Sr16Cu15Pd (P-6m2) | HSEsol | density of states within about 0.4 eV of the Fermi energy: 0.464 states/eV per atom
trigonal Mo3N6TiZr2 (P312), neutral N vacancy, 36-atom host supercell | PBEsol | density of states within about 0.4 eV of the Fermi energy: 0.391 states/eV per atom
Zr6RuSe2 (P-62m) | LDA | density of states within about 0.4 eV of the Fermi energy: 0.774 states/eV per atom
orthorhombic ordered Ta0.0625Nb0.9375 (Cmmm) | TM | density of states within about 0.4 eV of the Fermi energy: 1.439 states/eV per atom
hexagonal Pd5Zn (P-62m), neutral Pd vacancy (next to 10 Pd and 2 Zn), 36-atom host supercell | HSE06 | density of states within about 0.4 eV of the Fermi energy: 0.861 states/eV per atom
Ta2Ru3Pd3 (Pmmm), Ni substituting for Pd (next to 2 Pd, 6 Ru and 4 Ta), 1 in 12 | r2SCAN+rVV10 | density of states within about 0.4 eV of the Fermi energy: 0.674 states/eV per atom
L12 MnNi3 (Pm-3m), Ir substituting for Ni, 1 in 24 | MS-PBEl | density of states within about 0.4 eV of the Fermi energy: 0.722 states/eV per atom | spin polarisation near the Fermi level: 1.40 % | net magnetic moment of the simulation cell (spin only): 42.67 μ_B | largest local spin magnetic moment μ_spin: 3.557 μ_B
tetragonal Ag4Ba2BiSn3 (P-4m2), Sb substitutional on Sn (4-fold site), sublattice concentration 1/12 | HSE06 | density of states within about 0.4 eV of the Fermi energy: 0.394 states/eV per atom
orthorhombic Al4Cu2NiRu (Amm2), neutral Ru vacancy, 32-atom host supercell | vdW-DF3-opt2 | density of states within about 0.4 eV of the Fermi energy: 0.302 states/eV per atom
orthorhombic Pd3S (Cmcm), P substitutional on S, 12.5% P doping | r2SCAN | density of states within about 0.4 eV of the Fermi energy: 0.510 states/eV per atom
WMoCuAl9 (P312) | PBEsol | density of states within about 0.4 eV of the Fermi energy: 0.481 states/eV per atom
rhombohedral BaCoLa2 (R3m), Ru substitutional on Co, sublattice concentration 1/7 | r2SCAN | density of states within about 0.4 eV of the Fermi energy: 0.993 states/eV per atom
YPd5Ga (P4/mmm) | PBEsol | density of states within about 0.4 eV of the Fermi energy: 0.463 states/eV per atom
monoclinic BGaRu2 (P21/m) | r2SCAN | density of states within about 0.4 eV of the Fermi energy: 0.388 states/eV per atom
tetragonal S2Ta3 (I4/mmm) | rev-vdW-DF2 (remark: doubtful) | density of states within about 0.4 eV of the Fermi energy: 0.562 states/eV per atom
K2RuOsO2Cl8 (P-1) | LDA | density of states within about 0.4 eV of the Fermi energy: 0.639 states/eV per atom | spin polarisation near the Fermi level: -11.63 % | largest local spin magnetic moment μ_spin: 0.652 μ_B